First-principles data

We ran r²SCAN on ZnGaAlSeTe3 (P1) (cell parameters taken from ZnInAlSeTe3) (remark: without LO-TO splitting) and found that its ω_max(Γ) is 322 cm⁻¹.
When AlGeTe2 (R-3m) is calculated with HSE (remark: without LO-TO splitting), the ω_max(Γ) is 241 cm⁻¹.